reaction NH2* + NH* → NH3* + N* on Mo/N-terminated β-Mo2N(001) by harmonic transition-state theory on r²SCAN+rVV10//rev-vdW-DF2 (remark: the same calculation in rev-vdW-DF2 missed its lab check on barriers) -> log10 of the forward rate constant in s⁻¹ (200 °C, per site at unit coverages) 3.5, log10 of the forward rate constant in s⁻¹ (300 °C, per site at unit coverages) 5.2, log10 of the forward rate constant in s⁻¹ (400 °C, per site at unit coverages) 6.4
the reaction CH2C(CH2)NH* → CH2C(CH2)N* + H* on Cu(111) by harmonic transition-state theory on rev-vdW-DF2 (remark: this method missed its lab check on barriers) -> log10 of the forward rate constant in s⁻¹ (200 °C) -2.5, log10 of the forward rate constant in s⁻¹ (300 °C) 0.3, log10 of the forward rate constant in s⁻¹ (400 °C) 2.2, log10 of the backward rate constant in s⁻¹ (300 °C, per site at unit coverages) 5.2
dissociation of adsorbed Si₃H₈ into adsorbed SiH₃SiH₂SiH₂ and H on Ni/Si-terminated NiSi(010) (b < a < c setting) by harmonic transition-state theory on optB88-vdW//rev-vdW-DF2 (remark: the same calculation in rev-vdW-DF2 missed its lab check on barriers; an adsorbate has partly split; the barrier may be too low, as DFT didn't follow the whole path) -> log10 of the forward rate constant in s⁻¹ (200 °C) 11.0, log10 of the forward rate constant in s⁻¹ (300 °C) 11.4, log10 of the forward rate constant in s⁻¹ (400 °C) 11.8
reaction RhCl(PF₃)₂* + Si* → Rh(PF₃)₂* + SiCl* on the Rh(111) surface by harmonic transition-state theory on r²SCAN+rVV10//rev-vdW-DF2 (remark: the same calculation in rev-vdW-DF2 missed its lab check on barriers; the saddle is only one stage's, and another may be higher; DFT didn't follow the whole path; the slab's lower magnetic state isn't used) -> log10 of the forward rate constant in s⁻¹ (200 °C, per site at unit coverages) 8.9, log10 of the forward rate constant in s⁻¹ (300 °C, per site at unit coverages) 9.6, log10 of the forward rate constant in s⁻¹ (400 °C, per site at unit coverages) 10.0, log10 of the backward rate constant in s⁻¹ (300 °C, per site at unit coverages) 9.0
the reaction HiPr-amd* → iPr-amd* + H* on Co/Si-terminated CoSi2(110), HiPr-amd: N,N'-diisopropylacetamidine, iPr-amd: N,N'-diisopropylacetamidinate by harmonic transition-state theory on RPBE//rev-vdW-DF2 (remark: the reactant is unbound in this method, so this means little) -> log10 of the forward rate constant in s⁻¹ (200 °C) 9.2, log10 of the forward rate constant in s⁻¹ (300 °C) 10.0, log10 of the forward rate constant in s⁻¹ (400 °C) 10.5
reaction C2* → 2 C* on Al-terminated γ-TiAl(110) by harmonic transition-state theory on RPBE//rev-vdW-DF2 (remark: the saddle has no imaginary mode on a rigid slab; the surface itself rearranges; the barrier may be too low, as DFT didn't follow the whole path) -> log10 of the forward rate constant in s⁻¹ (200 °C) 2.9, log10 of the forward rate constant in s⁻¹ (300 °C) 4.6, log10 of the forward rate constant in s⁻¹ (400 °C) 5.8, log10 of the backward rate constant in s⁻¹ (300 °C, per site at unit coverages) 2.2
reaction Mo((CH3)3CN)2(N(CH3)2)2* + O* → Mo((CH3)3CN)2(CH3NCH2)(N(CH3)2)* + OH* on Mo(110) precovered with 9.1 O per nm², 1.75 nm² surface supercell by harmonic transition-state theory on r²SCAN+rVV10//rev-vdW-DF2 (remark: the same calculation in rev-vdW-DF2 missed its lab check on clean surfaces' barriers; the layer rearranges into a higher form than its reference, and a lower one may exist; may be too fast, as any rise to the separated fragments isn't counted) -> log10 of the forward rate constant in s⁻¹ (200 °C, per site at unit coverages) -1.3, log10 of the forward rate constant in s⁻¹ (300 °C, per site at unit coverages) 1.2, log10 of the forward rate constant in s⁻¹ (400 °C, per site at unit coverages) 2.9
the reaction CH2CH(O)CH2NC* → CH2CHCH2NC* + O* on Ni-terminated δ-Ni2Si(100) (axes b < a < c) by harmonic transition-state theory on optB88-vdW//rev-vdW-DF2 (remark: the same calculation in rev-vdW-DF2 missed its lab check on barriers) -> log10 of the forward rate constant in s⁻¹ (200 °C) 8.6, log10 of the forward rate constant in s⁻¹ (300 °C) 9.4, log10 of the forward rate constant in s⁻¹ (400 °C) 10.0, log10 of the backward rate constant in s⁻¹ (300 °C, per site at unit coverages) 2.4
surface reaction CCCC_ads → CCC_ads + C_ads at the Co/Si-terminated (100) surface of CoSi by harmonic transition-state theory on rev-vdW-DF2 (remark: this method missed its lab check on barriers; the surface itself rearranges) -> log10 of the forward rate constant in s⁻¹ (200 °C) 3.4, log10 of the forward rate constant in s⁻¹ (300 °C) 4.9, log10 of the forward rate constant in s⁻¹ (400 °C) 6.0, log10 of the backward rate constant in s⁻¹ (300 °C, per site at unit coverages) 8.4
CH₃C(C)CHC(CH₃)CHO* dissociation to CH₃C(C)CHC(CH₃)CO* + H* at the (0001) surface of ruthenium by harmonic transition-state theory on optB88-vdW//rev-vdW-DF2 (remark: the same calculation in rev-vdW-DF2 missed its lab check on barriers) -> log10 of the forward rate constant in s⁻¹ (200 °C) 11.8, log10 of the forward rate constant in s⁻¹ (300 °C) 12.0, log10 of the forward rate constant in s⁻¹ (400 °C) 12.2, log10 of the backward rate constant in s⁻¹ (300 °C, per site at unit coverages) 5.8
the reaction ZnCl* → Zn* + Cl* on Co(0001) by harmonic transition-state theory on rev-vdW-DF2 (remark: this method missed its lab check on barriers; no saddle was found on the path) -> log10 of the forward rate constant in s⁻¹ (200 °C) 11.4, log10 of the forward rate constant in s⁻¹ (300 °C) 11.7, log10 of the forward rate constant in s⁻¹ (400 °C) 11.9, log10 of the backward rate constant in s⁻¹ (300 °C, per site at unit coverages) 9.6
H₂O(a) → OH(a) + H(a) on the Al-terminated (110) face of Al₃Ti by harmonic transition-state theory on rev-vdW-DF2 (remark: this method missed its lab check on barriers) -> log10 of the forward rate constant in s⁻¹ (200 °C) 8.1, log10 of the forward rate constant in s⁻¹ (300 °C) 8.8, log10 of the forward rate constant in s⁻¹ (400 °C) 9.3, log10 of the backward rate constant in s⁻¹ (300 °C, per site at unit coverages) 1.0, log10 of the reaction probability per collision from the gas (300 °C) -2.2
the reaction CHCHCHCHC* → CHCHCHC* + CH* on Al/Rh-terminated RhAl(110) by harmonic transition-state theory on rev-vdW-DF2 (remark: this method missed its lab check on barriers) -> log10 of the forward rate constant in s⁻¹ (200 °C) -3.1, log10 of the forward rate constant in s⁻¹ (300 °C) -0.3, log10 of the forward rate constant in s⁻¹ (400 °C) 1.6, log10 of the backward rate constant in s⁻¹ (300 °C, per site at unit coverages) 5.0
Cl transfer from adsorbed cyclo[CH(SiCl₂)CHCHCHCH] to the Si-terminated RhSi(011) surface (MnP type, indexed with b < a < c) to form adsorbed cyclo[CH(SiCl)CHCHCHCH] by harmonic transition-state theory on optB88-vdW//rev-vdW-DF2 (remark: the same calculation in rev-vdW-DF2 missed its lab check on barriers) -> log10 of the forward rate constant in s⁻¹ (200 °C) 8.4, log10 of the forward rate constant in s⁻¹ (300 °C) 9.2, log10 of the forward rate constant in s⁻¹ (400 °C) 9.7, log10 of the backward rate constant in s⁻¹ (300 °C, per site at unit coverages) 9.4
elementary step AlH(CH₃)₂F* + IrF₅* → Al(CH₃)₂F* + IrHF₅* on Al/Ir-terminated IrAl(110) by harmonic transition-state theory on rev-vdW-DF2 (remark: this method missed its lab check on barriers; a bond is so stretched that an adsorbate may be little more than its pieces; only an estimate, as no saddle converged) -> log10 of the forward rate constant in s⁻¹ (200 °C, per site at unit coverages) 2.8, log10 of the forward rate constant in s⁻¹ (300 °C, per site at unit coverages) 4.6, log10 of the forward rate constant in s⁻¹ (400 °C, per site at unit coverages) 5.9
reaction Al(CH3)* → Al* + CH3* on Al/Ni-terminated NiAl(110) precovered with 12.8 Al per nm², 0.94 nm² surface supercell by harmonic transition-state theory on RPBE//rev-vdW-DF2 -> log10 of the forward rate constant in s⁻¹ (200 °C) 5.1, log10 of the forward rate constant in s⁻¹ (300 °C) 6.3, log10 of the forward rate constant in s⁻¹ (400 °C) 7.2
CHOH* dissociation into COH* + H* on ScSi(010) (Sc/Si termination, c < a < b setting) by harmonic transition-state theory on optB88-vdW//rev-vdW-DF2 (remark: the same calculation in rev-vdW-DF2 missed its lab check on barriers) -> log10 of the forward rate constant in s⁻¹ (200 °C) 4.6, log10 of the forward rate constant in s⁻¹ (300 °C) 6.2, log10 of the forward rate constant in s⁻¹ (400 °C) 7.3
the reaction TiCl4* + SiCl3* → TiCl3* + SiCl4* on Si-terminated C54-TiSi2(111) by harmonic transition-state theory on r²SCAN+rVV10//rev-vdW-DF2 (remark: the same calculation in rev-vdW-DF2 missed its lab check on barriers; further bonds break past the saddle) -> log10 of the forward rate constant in s⁻¹ (200 °C, per site at unit coverages) 1.7, log10 of the forward rate constant in s⁻¹ (300 °C, per site at unit coverages) 3.6, log10 of the forward rate constant in s⁻¹ (400 °C, per site at unit coverages) 5.0, log10 of the backward rate constant in s⁻¹ (300 °C, per site at unit coverages) 7.8
Hf(NH₂)Cl₃(ads) → Hf(NH₂)Cl₂(ads) + Cl(ads) on HfN(100) with mixed Hf/N termination by harmonic transition-state theory on optB88-vdW//rev-vdW-DF2 (remark: the same calculation in rev-vdW-DF2 missed its lab check on barriers; the program warned about an electronic state) -> log10 of the forward rate constant in s⁻¹ (200 °C) 1.1, log10 of the forward rate constant in s⁻¹ (300 °C) 3.2, log10 of the forward rate constant in s⁻¹ (400 °C) 4.7, log10 of the backward rate constant in s⁻¹ (300 °C, per site at unit coverages) 9.1
loss of hydrogen to the surface, cyclo[CH₂CH₂CH₂CH₂CH₂CH₂CH₂CH]* → cyclo[CH₂CH₂CH₂CH₂CH₂CH₂CHCH]* + H*, on Al-terminated θ-CuAl₂(001) by harmonic transition-state theory on r²SCAN+rVV10//rev-vdW-DF2 (remark: the same calculation in rev-vdW-DF2 missed its lab check on barriers) -> log10 of the forward rate constant in s⁻¹ (200 °C) 2.8, log10 of the forward rate constant in s⁻¹ (300 °C) 4.6, log10 of the forward rate constant in s⁻¹ (400 °C) 5.9, log10 of the backward rate constant in s⁻¹ (300 °C, per site at unit coverages) 4.4
TiNBr₂* dissociation into TiBr₂* and N* on the N/Ti-terminated TiN(100) surface by harmonic transition-state theory on r²SCAN+rVV10//rev-vdW-DF2 (remark: the same calculation in rev-vdW-DF2 missed its lab check on barriers) -> log10 of the forward rate constant in s⁻¹ (200 °C) -19.2, log10 of the forward rate constant in s⁻¹ (300 °C) -13.6, log10 of the forward rate constant in s⁻¹ (400 °C) -9.7, log10 of the backward rate constant in s⁻¹ (300 °C, per site at unit coverages) 11.6
AlH(N(CH₃)₂)* decomposition to AlH* and N(CH₃)₂* over W(110) by harmonic transition-state theory on rev-vdW-DF2 (remark: this method missed its lab check on barriers) -> log10 of the forward rate constant in s⁻¹ (200 °C) 6.9, log10 of the forward rate constant in s⁻¹ (300 °C) 8.1, log10 of the forward rate constant in s⁻¹ (400 °C) 8.9, log10 of the backward rate constant in s⁻¹ (300 °C, per site at unit coverages) 7.1
the reaction cyclo[CH2CH2CH2CH2CH2]* → cyclo[CH2CH2CH2CH2CH]* + H* on Ru/Si-terminated CsCl-type RuSi(110) by harmonic transition-state theory on rev-vdW-DF2 (remark: this method missed its lab check on barriers) -> log10 of the forward rate constant in s⁻¹ (200 °C) 2.3, log10 of the forward rate constant in s⁻¹ (300 °C) 4.1, log10 of the forward rate constant in s⁻¹ (400 °C) 5.4, log10 of the backward rate constant in s⁻¹ (300 °C, per site at unit coverages) 9.0, log10 of the reaction probability per collision from the gas (300 °C) -7.4
surface reaction IrF₆_ads → IrF₅_ads + F_ads on Ir(111) with 5.8 × 10¹⁴ cm⁻² of preadsorbed CH₃, 1.03 nm² surface supercell by harmonic transition-state theory on optB88-vdW//rev-vdW-DF2 (remark: the same calculation in rev-vdW-DF2 missed its lab check on clean surfaces' barriers; the saddle has no imaginary mode on a rigid slab; may be too fast, as any rise to the separated fragments isn't counted) -> log10 of the forward rate constant in s⁻¹ (200 °C) 8.2, log10 of the forward rate constant in s⁻¹ (300 °C) 8.9, log10 of the forward rate constant in s⁻¹ (400 °C) 9.4, log10 of the reaction probability per collision from the gas (300 °C, if the layer doesn't block it) 0.0
the reaction Ir(acac)* → Ir(CH3C(O)CHC(CH2)O)* + H* on Si-terminated IrSi(011) (axes b < a < c), acac: acetylacetonate by harmonic transition-state theory on r²SCAN+rVV10//rev-vdW-DF2 (remark: the same calculation in rev-vdW-DF2 missed its lab check on barriers) -> log10 of the forward rate constant in s⁻¹ (200 °C) 5.8, log10 of the forward rate constant in s⁻¹ (300 °C) 6.9, log10 of the forward rate constant in s⁻¹ (400 °C) 7.7, log10 of the backward rate constant in s⁻¹ (300 °C, per site at unit coverages) 4.9
CH₃O* dissociation to HCHO* + H* at the (111) surface of nickel by harmonic transition-state theory on r²SCAN+rVV10//rev-vdW-DF2 (remark: the same calculation in rev-vdW-DF2 missed its lab check on barriers) -> log10 of the forward rate constant in s⁻¹ (200 °C) 3.9, log10 of the forward rate constant in s⁻¹ (300 °C) 5.5, log10 of the forward rate constant in s⁻¹ (400 °C) 6.6, log10 of the backward rate constant in s⁻¹ (300 °C, per site at unit coverages) 8.1
dissociation of adsorbed PtCl₂ into adsorbed PtCl and an adsorbed Cl atom on Si-terminated PtSi(011) (axes b < a < c) by harmonic transition-state theory on RPBE//rev-vdW-DF2 (remark: the surface itself rearranges) -> log10 of the forward rate constant in s⁻¹ (200 °C) 6.4, log10 of the forward rate constant in s⁻¹ (300 °C) 7.4, log10 of the forward rate constant in s⁻¹ (400 °C) 8.1, log10 of the backward rate constant in s⁻¹ (300 °C, per site at unit coverages) 1.0
surface step Mo(OH)(ads) → Mo(ads) + OH(ads) on tetragonal-phase MoSi₂(112) with Si termination by harmonic transition-state theory on RPBE//rev-vdW-DF2 (remark: the saddle is mainly another motion than the bond's breaking) -> log10 of the forward rate constant in s⁻¹ (200 °C) -3.4, log10 of the forward rate constant in s⁻¹ (300 °C) -0.7, log10 of the forward rate constant in s⁻¹ (400 °C) 1.2, log10 of the backward rate constant in s⁻¹ (300 °C, per site at unit coverages) 1.6